Relaxed structures from a DFT study of W on Si's site at the Lomer edge dislocation in Si (Fd-3m)

They can include metastable forms and reference structures, such as a clean host or a free molecule. Learned potentials proposed many of the starting structures, and made any amorphous part.

The defect in the dipole's cell (Si559W, charge +2, net moment 1.7 μB), relaxed in r2SCAN:
560
Lattice="19.118 -19.3038 -1.9265 19.1181 19.3038 1.9234 0 0 15.3992" pbc="T T T"
Si 19.196 -17.249 -0.002
Si 21.211 -15.866 -0.003
Si 17.38 -15.843 -0.003
Si 15.889 -11.68 -0.003
Si 19.624 -11.739 -0.004
Si 23.466 -11.732 -0.003
Si 12.11 -11.57 -0.009
Si 25.447 -10.369 -0.002
Si 14.035 -10.301 -0.006
Si 17.78 -10.316 -0.004
Si 21.549 -10.344 -0.003
Si 8.275 -6.476 -0.002
Si 12.109 -6.484 -0.004
Si 15.827 -6.308 -0.003
Si 19.536 -6.184 -0.001
Si 23.402 -6.164 -0.003
Si 27.359 -6.04 -0.001
Si 31.283 -6.043 0
Si 10.194 -5.239 -0.002
Si 6.493 -5.02 -0.001
Si 13.893 -5.03 -0.002
Si 17.581 -4.811 -0.002
Si 21.406 -4.797 -0.002
Si 25.298 -4.742 0
Si 33.339 -4.739 -0.001
Si 29.325 -4.585 0.002
Si 9.01 -1.241 -0.001
Si 11.392 -1.242 -0.002
Si 5.416 -0.762 0
Si 14.987 -0.763 -0.003
Si 1.542 -0.705 0
Si 18.868 -0.693 -0.013
Si 35.9 -0.665 -0.003
Si 26.757 -0.609 0.03
Si 31.957 -0.547 -0.002
Si 18.846 -18.591 1.923
Si 17.578 -14.486 1.923
Si 21.394 -14.495 1.922
Si 19.528 -13.106 1.922
Si 23.394 -13.134 1.923
Si 15.823 -12.989 1.924
Si 10.172 -9.049 1.907
Si 14.044 -9.016 1.92
Si 17.783 -8.979 1.922
Si 21.55 -8.952 1.922
Si 25.449 -8.934 1.923
Si 29.314 -8.929 1.923
Si 8.261 -7.751 1.922
Si 12.105 -7.772 1.914
Si 15.889 -7.624 1.921
Si 19.629 -7.555 1.922
Si 23.47 -7.567 1.922
Si 27.378 -7.486 1.924
Si 10.2 -3.994 1.923
Si 6.592 -3.721 1.924
Si 13.807 -3.728 1.923
Si 17.401 -3.447 1.917
Si 21.251 -3.383 1.893
Si 25.189 -3.336 1.919
Si 33.467 -3.341 1.924
Si 29.342 -3.134 1.934
Si 8.513 -2.475 1.923
Si 11.888 -2.477 1.923
Si 4.992 -2.095 1.925
Si 15.405 -2.099 1.923
Si 19.215 -2.033 1.916
Si 23.111 -1.956 1.9
Si 35.569 -2.017 1.923
Si 31.574 -1.896 1.925
Si 7.941 1.897 1.924
Si 12.45 1.896 1.924
Si 3.939 2.023 1.924
Si 16.45 2.024 1.925
Si 20.31 2.07 1.933
Si 24.093 2.08 1.944
Si 34.514 2.098 1.922
Si 27.615 2.463 1.919
Si 30.995 2.477 1.924
Si 10.194 3.113 1.924
Si 6.044 3.345 1.924
Si 14.343 3.345 1.924
Si 18.287 3.444 1.925
Si 22.117 3.472 1.918
Si 25.69 3.705 1.906
Si 32.915 3.724 1.922
Si 29.298 3.985 1.919
Si 8.256 7.484 1.924
Si 12.129 7.484 1.925
Si 16.034 7.575 1.926
Si 19.863 7.59 1.941
Si 23.613 7.625 1.925
Si 27.334 7.678 1.881
Si 10.193 8.926 1.925
Si 14.054 8.936 1.925
Si 17.942 8.975 1.932
Si 21.722 8.988 1.923
Si 25.454 9.006 1.921
Si 29.271 8.964 1.899
Si 23.685 12.996 1.924
Si 16.113 13.141 1.926
Si 19.978 13.114 1.926
Si 18.112 14.502 1.925
Si 21.929 14.493 1.924
Si 27.112 -1.933 1.954
Si 19.199 -17.249 3.848
Si 21.213 -15.866 3.847
Si 17.384 -15.842 3.847
Si 19.627 -11.737 3.848
Si 23.467 -11.73 3.848
Si 12.122 -11.563 3.85
Si 25.448 -10.368 3.848
Si 14.044 -10.295 3.849
Si 21.55 -10.341 3.848
Si 8.279 -6.477 3.849
Si 12.102 -6.498 3.847
Si 15.828 -6.307 3.845
Si 19.545 -6.168 3.835
Si 23.4 -6.161 3.845
Si 27.355 -6.037 3.846
Si 10.196 -5.24 3.848
Si 6.495 -5.023 3.849
Si 13.888 -5.039 3.846
Si 17.582 -4.806 3.843
Si 21.418 -4.773 3.83
Si 25.292 -4.738 3.846
Si 33.338 -4.737 3.849
Si 9.008 -1.243 3.848
Si 11.389 -1.245 3.849
Si 5.417 -0.763 3.85
Si 14.977 -0.766 3.848
Si 18.851 -0.702 3.847
Si 35.904 -0.665 3.848
Si 31.962 -0.545 3.849
Si 7.549 0.547 3.849
Si 12.844 0.546 3.849
Si 3.605 0.67 3.849
Si 16.784 0.669 3.849
Si 34.093 0.767 3.847
Si 28.124 1.242 3.848
Si 30.504 1.244 3.849
Si 10.194 4.573 3.849
Si 6.169 4.742 3.849
Si 14.217 4.741 3.849
Si 21.924 4.823 3.849
Si 25.595 5.008 3.841
Si 33.015 5.025 3.848
Si 29.305 5.23 3.845
Si 8.231 6.037 3.849
Si 12.155 6.036 3.849
Si 16.107 6.171 3.849
Si 19.97 6.202 3.849
Si 23.68 6.311 3.847
Si 27.377 6.456 3.839
Si 31.224 6.468 3.846
Si 21.725 10.323 3.849
Si 25.458 10.29 3.847
Si 19.879 11.746 3.85
Si 23.614 11.682 3.847
Si 22.125 15.848 3.85
Si 18.296 15.873 3.85
Si 20.31 17.256 3.848
Si 15.896 -11.675 3.851
Si 17.786 -10.309 3.852
Si 31.284 -6.045 3.851
Si 29.326 -4.588 3.855
Si 1.544 -0.706 3.85
Si 22.727 -0.658 3.855
Si 26.682 -0.556 3.853
Si 20.661 0.717 3.85
Si 24.543 0.754 3.865
Si 18.108 4.813 3.85
Si 14.06 10.369 3.85
Si 17.951 10.359 3.855
Si 16.034 11.742 3.853
Si 12.134 11.816 3.851
Si 18.846 -18.592 5.773
Si 17.578 -14.486 5.773
Si 21.394 -14.496 5.772
Si 19.529 -13.106 5.772
Si 23.394 -13.134 5.772
Si 15.822 -12.991 5.773
Si 10.174 -9.047 5.79
Si 14.048 -9.012 5.777
Si 17.794 -8.962 5.774
Si 21.551 -8.946 5.773
Si 25.448 -8.931 5.773
Si 29.313 -8.928 5.772
Si 12.108 -7.77 5.781
Si 8.262 -7.75 5.775
Si 15.893 -7.617 5.774
Si 23.47 -7.562 5.773
Si 19.644 -7.529 5.774
Si 27.375 -7.483 5.773
Si 10.197 -3.995 5.773
Si 6.591 -3.721 5.774
Si 13.802 -3.731 5.77
Si 17.39 -3.454 5.772
Si 21.218 -3.429 5.773
Si 25.172 -3.345 5.773
Si 33.466 -3.341 5.773
Si 29.325 -3.12 5.772
Si 8.511 -2.476 5.772
Si 11.885 -2.479 5.773
Si 4.991 -2.095 5.774
Si 15.399 -2.102 5.771
Si 19.201 -2.047 5.773
Si 23.067 -2.03 5.773
Si 35.569 -2.017 5.772
Si 27.071 -1.906 5.772
Si 31.57 -1.895 5.773
Si 7.941 1.897 5.774
Si 12.448 1.895 5.774
Si 3.941 2.023 5.774
Si 16.448 2.022 5.773
Si 20.305 2.061 5.773
Si 24.104 2.104 5.772
Si 34.519 2.099 5.772
Si 27.621 2.472 5.773
Si 30.999 2.478 5.773
Si 10.194 3.112 5.774
Si 6.044 3.345 5.773
Si 14.342 3.344 5.774
Si 18.287 3.44 5.774
Si 22.116 3.464 5.773
Si 25.701 3.717 5.773
Si 32.919 3.724 5.772
Si 29.306 3.989 5.773
Si 8.257 7.484 5.774
Si 12.131 7.483 5.774
Si 16.037 7.572 5.774
Si 19.876 7.568 5.774
Si 23.611 7.622 5.774
Si 27.366 7.727 5.773
Si 10.193 8.926 5.774
Si 14.057 8.933 5.774
Si 17.952 8.962 5.774
Si 21.723 8.986 5.774
Si 25.454 9.008 5.773
Si 29.298 8.995 5.772
Si 23.687 12.994 5.773
Si 16.111 13.144 5.775
Si 19.98 13.113 5.775
Si 18.113 14.502 5.774
Si 21.931 14.492 5.774
Si 19.197 -17.25 7.698
Si 21.212 -15.867 7.697
Si 17.381 -15.843 7.697
Si 15.891 -11.676 7.697
Si 19.625 -11.737 7.697
Si 23.466 -11.731 7.697
Si 12.111 -11.569 7.707
Si 25.447 -10.368 7.697
Si 14.036 -10.299 7.701
Si 17.783 -10.31 7.694
Si 21.549 -10.341 7.697
Si 8.276 -6.475 7.701
Si 12.111 -6.483 7.7
Si 15.831 -6.304 7.701
Si 19.547 -6.166 7.712
Si 23.401 -6.16 7.701
Si 27.356 -6.036 7.699
Si 31.284 -6.045 7.693
Si 10.195 -5.239 7.699
Si 6.493 -5.02 7.699
Si 13.896 -5.028 7.699
Si 17.585 -4.803 7.702
Si 21.42 -4.771 7.717
Si 25.293 -4.738 7.699
Si 33.339 -4.739 7.697
Si 29.326 -4.588 7.69
Si 9.008 -1.243 7.697
Si 11.389 -1.245 7.698
Si 5.417 -0.763 7.699
Si 14.976 -0.767 7.697
Si 1.544 -0.706 7.7
Si 18.851 -0.703 7.699
Si 22.727 -0.658 7.692
Si 35.904 -0.665 7.697
Si 26.682 -0.556 7.692
Si 31.963 -0.545 7.696
Si 7.549 0.547 7.698
Si 12.844 0.546 7.698
Si 3.605 0.67 7.698
Si 16.784 0.669 7.697
Si 20.661 0.717 7.696
Si 24.543 0.754 7.679
Si 34.093 0.767 7.696
Si 28.124 1.242 7.697
Si 30.504 1.244 7.698
Si 10.194 4.573 7.699
Si 6.169 4.742 7.698
Si 14.217 4.742 7.699
Si 18.108 4.812 7.697
Si 21.924 4.823 7.697
Si 25.595 5.008 7.705
Si 33.014 5.023 7.698
Si 29.304 5.23 7.701
Si 8.231 6.036 7.699
Si 12.155 6.036 7.699
Si 16.107 6.171 7.698
Si 19.97 6.202 7.698
Si 23.68 6.311 7.7
Si 27.377 6.456 7.706
Si 31.223 6.468 7.7
Si 21.726 10.323 7.699
Si 25.459 10.29 7.7
Si 14.061 10.366 7.698
Si 17.951 10.36 7.693
Si 16.034 11.742 7.696
Si 19.88 11.746 7.699
Si 23.615 11.682 7.699
Si 12.137 11.812 7.699
Si 22.125 15.848 7.699
Si 18.296 15.873 7.699
Si 20.31 17.256 7.698
Si 18.842 -18.592 9.623
Si 17.57 -14.487 9.623
Si 21.39 -14.496 9.622
Si 19.523 -13.107 9.622
Si 23.392 -13.134 9.621
Si 15.814 -12.99 9.622
Si 10.179 -9.034 9.629
Si 14.046 -9.011 9.624
Si 17.784 -8.978 9.622
Si 21.551 -8.952 9.623
Si 25.449 -8.934 9.622
Si 29.314 -8.929 9.622
Si 8.257 -7.751 9.625
Si 12.112 -7.762 9.624
Si 15.891 -7.622 9.623
Si 19.63 -7.554 9.623
Si 23.471 -7.566 9.623
Si 27.378 -7.486 9.621
Si 10.2 -3.992 9.624
Si 6.591 -3.719 9.625
Si 13.809 -3.724 9.624
Si 17.402 -3.445 9.629
Si 25.189 -3.336 9.627
Si 33.468 -3.342 9.622
Si 29.343 -3.134 9.611
Si 8.512 -2.474 9.623
Si 11.888 -2.476 9.624
Si 4.991 -2.094 9.624
Si 15.407 -2.096 9.624
Si 19.215 -2.031 9.632
Si 23.113 -1.952 9.649
Si 35.569 -2.018 9.622
Si 27.112 -1.933 9.591
Si 31.574 -1.896 9.62
Si 7.941 1.897 9.623
Si 12.45 1.895 9.624
Si 3.939 2.022 9.624
Si 16.45 2.023 9.622
Si 20.31 2.07 9.614
Si 24.093 2.079 9.601
Si 34.515 2.098 9.622
Si 27.615 2.462 9.627
Si 30.994 2.477 9.624
Si 10.194 3.112 9.624
Si 6.044 3.345 9.623
Si 14.343 3.345 9.624
Si 18.287 3.444 9.623
Si 22.118 3.472 9.628
Si 25.69 3.705 9.64
Si 32.915 3.723 9.623
Si 29.298 3.985 9.627
Si 8.255 7.484 9.624
Si 12.129 7.484 9.623
Si 16.034 7.574 9.622
Si 19.862 7.591 9.606
Si 23.613 7.625 9.622
Si 10.192 8.926 9.623
Si 14.055 8.934 9.624
Si 17.941 8.975 9.616
Si 21.722 8.988 9.625
Si 25.454 9.007 9.625
Si 29.271 8.964 9.644
Si 23.685 12.996 9.624
Si 16.113 13.141 9.623
Si 19.978 13.114 9.624
Si 18.112 14.502 9.624
Si 21.929 14.493 9.624
Si 21.252 -3.38 9.654
Si 27.334 7.679 9.665
Si 19.185 -17.248 11.548
Si 21.205 -15.867 11.546
Si 17.364 -15.843 11.546
Si 15.891 -11.679 11.548
Si 19.625 -11.739 11.547
Si 23.466 -11.732 11.547
Si 12.115 -11.564 11.549
Si 25.447 -10.369 11.547
Si 14.04 -10.297 11.547
Si 17.781 -10.315 11.547
Si 21.549 -10.344 11.547
Si 8.274 -6.474 11.549
Si 12.11 -6.482 11.548
Si 15.827 -6.308 11.547
Si 19.536 -6.184 11.546
Si 23.402 -6.163 11.548
Si 27.359 -6.04 11.546
Si 31.283 -6.043 11.546
Si 10.194 -5.238 11.548
Si 6.492 -5.019 11.549
Si 13.894 -5.029 11.548
Si 17.581 -4.811 11.548
Si 21.406 -4.796 11.548
Si 25.298 -4.742 11.545
Si 33.339 -4.739 11.547
Si 29.325 -4.584 11.544
Si 9.01 -1.24 11.548
Si 11.392 -1.242 11.549
Si 5.416 -0.762 11.55
Si 14.988 -0.762 11.55
Si 35.901 -0.665 11.548
Si 26.758 -0.61 11.516
Si 31.957 -0.548 11.548
Si 7.548 0.548 11.548
Si 12.851 0.548 11.549
Si 3.603 0.67 11.548
Si 24.727 0.784 11.518
Si 34.087 0.765 11.546
Si 10.192 4.574 11.549
Si 6.167 4.742 11.548
Si 14.214 4.744 11.548
Si 18.102 4.824 11.541
Si 21.882 4.888 11.506
Si 33.002 5.025 11.548
Si 8.229 6.037 11.549
Si 12.152 6.037 11.548
Si 16.099 6.176 11.55
Si 19.937 6.242 11.53
Si 23.685 6.306 11.546
Si 21.722 10.325 11.549
Si 14.059 10.37 11.547
Si 17.951 10.358 11.547
Si 16.034 11.741 11.548
Si 19.877 11.748 11.549
Si 23.612 11.684 11.549
Si 12.133 11.817 11.547
Si 22.125 15.849 11.549
Si 18.296 15.872 11.549
Si 20.31 17.256 11.548
Si 1.542 -0.706 11.55
Si 18.868 -0.692 11.56
Si 22.752 -0.578 11.627
Si 16.797 0.678 11.55
Si 20.673 0.756 11.557
Si 28.128 1.237 11.556
Si 30.504 1.246 11.55
Si 25.508 4.866 11.647
Si 29.276 5.218 11.56
Si 27.3 6.364 11.591
Si 31.201 6.458 11.554
Si 25.453 10.29 11.551
Si 18.842 -18.592 13.472
Si 17.57 -14.488 13.471
Si 21.39 -14.496 13.471
Si 19.523 -13.108 13.471
Si 23.392 -13.135 13.471
Si 15.812 -12.993 13.471
Si 10.179 -9.034 13.468
Si 14.046 -9.012 13.472
Si 17.785 -8.977 13.472
Si 21.552 -8.952 13.472
Si 25.45 -8.934 13.472
Si 29.314 -8.929 13.472
Si 8.257 -7.751 13.472
Si 12.112 -7.762 13.471
Si 15.891 -7.622 13.472
Si 19.632 -7.552 13.472
Si 23.472 -7.567 13.472
Si 27.378 -7.486 13.472
Si 10.198 -3.993 13.473
Si 6.591 -3.719 13.474
Si 13.805 -3.726 13.473
Si 17.391 -3.455 13.472
Si 21.215 -3.433 13.472
Si 25.19 -3.349 13.472
Si 33.467 -3.344 13.473
Si 29.336 -3.133 13.473
Si 8.512 -2.473 13.473
Si 11.886 -2.477 13.473
Si 4.991 -2.094 13.474
Si 15.403 -2.099 13.473
Si 19.204 -2.048 13.473
Si 23.075 -2.035 13.474
Si 35.568 -2.018 13.472
Si 27.098 -1.923 13.473
Si 31.571 -1.899 13.472
W 23.496 1.526 13.469
Si 7.941 1.897 13.473
Si 12.46 1.898 13.474
Si 3.935 2.023 13.473
Si 16.48 2.033 13.474
Si 20.392 2.122 13.475
Si 34.488 2.102 13.471
Si 27.483 2.435 13.473
Si 30.944 2.495 13.472
Si 10.198 3.114 13.473
Si 6.042 3.345 13.473
Si 25.302 3.296 13.472
Si 14.356 3.351 13.474
Si 18.312 3.474 13.474
Si 22.158 3.649 13.471
Si 32.881 3.726 13.47
Si 29.194 3.956 13.472
Si 8.256 7.484 13.473
Si 12.129 7.484 13.474
Si 16.032 7.578 13.473
Si 19.865 7.584 13.473
Si 23.603 7.618 13.473
Si 27.35 7.701 13.473
Si 10.193 8.926 13.474
Si 14.053 8.938 13.473
Si 17.944 8.972 13.474
Si 21.72 8.99 13.473
Si 25.448 9.001 13.473
Si 29.282 8.979 13.471
Si 23.684 12.997 13.474
Si 16.112 13.141 13.474
Si 19.978 13.114 13.474
Si 18.112 14.503 13.474
Si 21.928 14.493 13.474
Si 22.751 -0.581 15.324
Si 25.507 4.866 15.299
Si 7.548 0.548 15.398
Si 12.85 0.548 15.398
Si 3.603 0.67 15.398
Si 16.797 0.677 15.397
Si 20.672 0.754 15.39
Si 24.722 0.78 15.425
Si 34.086 0.766 15.397
Si 28.129 1.237 15.39
Si 30.505 1.247 15.396
Si 10.192 4.574 15.398
Si 6.167 4.742 15.398
Si 14.214 4.744 15.399
Si 18.102 4.824 15.406
Si 21.884 4.887 15.438
Si 33 5.023 15.395
Si 29.276 5.217 15.386
Si 8.23 6.037 15.398
Si 12.152 6.037 15.399
Si 16.099 6.177 15.398
Si 19.938 6.241 15.415
Si 23.685 6.307 15.401
Si 27.3 6.364 15.353
Si 31.201 6.457 15.389
Si 21.722 10.325 15.399
Si 25.453 10.289 15.395
Si 14.059 10.37 15.399
Si 17.951 10.358 15.401
Si 16.034 11.741 15.4
Si 19.877 11.748 15.399
Si 23.612 11.684 15.397
Si 12.133 11.817 15.399
Si 22.124 15.848 15.399
Si 18.295 15.872 15.4
Si 20.309 17.256 15.398
